{"formula": "ScTaN2", "sg": "P63/mmc", "xc": "HSE06 hybrid DFT", "theoretical band gap [eV]": 0.16}
{"formula": "BeGa2I4", "sg": "P21", "xc": "r2SCAN+rVV10", "theoretical band gap [eV]": 2.60}
{"formula": "CuBeBr3", "sg": "P4_2/mnm, #136", "xc": "HSE06 hybrid DFT", "theoretical band gap [eV]": 4.13}
{"formula": "CsMoO3(OH)", "sg": "P2_1/c, #14", "xc": "HSE06 hybrid DFT", "theoretical band gap [eV]": 5.92}
{"formula": "InAl3N4", "sg": "Pm", "xc": "HSE06 hybrid DFT", "theoretical band gap [eV]": 3.36}
{"formula": "TiBe", "sg": "Pm-3m, #221", "xc": "r2SCAN+rVV10", "theoretical band gap [eV]": 0.00}
{"formula": "LaAgC", "sg": "C2/m", "case": "no spin", "xc": "r2SCAN+rVV10", "theoretical band gap [eV]": 0.00}
{"formula": "K2ZnBr4", "sg": "P21/m", "xc": "HSE06 hybrid DFT", "theoretical band gap [eV]": 4.96}
{"formula": "LiBiO3", "sg": "C2/m", "xc": "HSE06 hybrid DFT", "theoretical band gap [eV]": 2.52, "measured": "LiBiO3 (Pccn): band gap 1.63 eV"}
{"formula": "BaDy2NiO5", "sg": "Immm, #71", "xc": "HSE06 hybrid DFT", "remark": "4f levels left out", "theoretical band gap [eV]": 3.59}
{"formula": "ellisite (Tl3AsS3)", "sg": "R3m, #160", "xc": "r2SCAN meta-GGA", "theoretical band gap [eV]": 1.34}
{"formula": "Cs2Sn2O3", "sg": "Pmn2_1, #31", "xc": "HSE06 hybrid DFT", "theoretical band gap [eV]": 3.32}